First-principles data

Ag2 Al1 Ga1 O4 (space group I-4), neutral vacant Ag site (site 2 of 2), simulation box of 32 atoms; DFT (LDA) (remark: doubtful); net spin magnetization integrated over the cell 0.008 μB; maximum local spin moment 0.002 μB
Hf1 Mg2 O4 (space group Fd-3m), N-for-O substitution, 12.5% N-doped; MS0; net spin magnetization integrated over the cell 1 μB; maximum local spin moment 0.570 μB
Cs2 F6 Fe1 Rb1 (space group Fm-3m), neutral Li in an interstitial position, simulation box of 30 atoms; DFT-r2SCAN; net spin magnetization integrated over the cell 14 μB; maximum local spin moment 4.067 μB
CaMgGe (space group P31m), neutral Ge vacancy (next to 3 Ca and 6 Mg), 27-atom cell; BLYP (remark: doubtful); net spin magnetization integrated over the cell 0.000 μB
wurtz-stannite Cu2HgSiS4, vanadium-for-Si substitution, 1 in every 4 substituted; BEEF-vdW; net spin magnetization integrated over the cell 0.999 μB; maximum local spin moment 0.991 μB
Ge4 N8 Si1 Sn1 (space group I-4), In-for-Ge substitution, 1 in every 8 substituted; DFT-r2SCAN; net spin magnetization integrated over the cell 1 μB; maximum local spin moment 0.408 μB
As3 Ga5 P1 Sb1 (space group R3m), Si-for-As substitution (site 1 of 3), 1 in every 12 substituted; DFT-r2SCAN (remark: doubtful: the moment doesn't fit the electron count, so bands are partly filled on this k-mesh); net spin magnetization integrated over the cell 0.555 μB; maximum local spin moment 0.051 μB
Ba2HfTe4 (space group P21/m), V substituting for Hf, 1 in 4; r²SCAN+SOC; net spin magnetization integrated over the cell 1.012 μB; maximum local spin moment 1.254 μB; max. abs. orbital moment on a single atom 0.031 μB
weberite Na2NiCrF7, neutral vacant F site (next to 1 Cr and 1 Ni), simulation box of 44 atoms; r²SCAN+rVV10 (remark: not the ground state); net spin magnetization integrated over the cell 19 μB; maximum local spin moment 2.564 μB
orthorhombic copper zinc germanium sulfide, I-for-S substitution (site 1 of 3), 1 in every 16 substituted; r²SCAN+D3(BJ); net spin magnetization integrated over the cell 0.987 μB; maximum local spin moment 0.177 μB
Al1 Ba1 F1 O4 Sr2 (space group I4/mcm), Bi-for-Sr substitution, 1 in every 8 substituted; BLYP; net spin magnetization integrated over the cell 1 μB; maximum local spin moment 0.545 μB
HfCrFeAl (space group F-43m), neutral Al-on-Hf antisite, 32-atom cell; DFT-r2SCAN (remark: doubtful); net spin magnetization integrated over the cell 23 μB; maximum local spin moment 3.349 μB